Calculated properties

AgCd4P3 (I-4m2, No. 119) was studied in r2SCAN, where its E_f equals 0.0 eV/atom.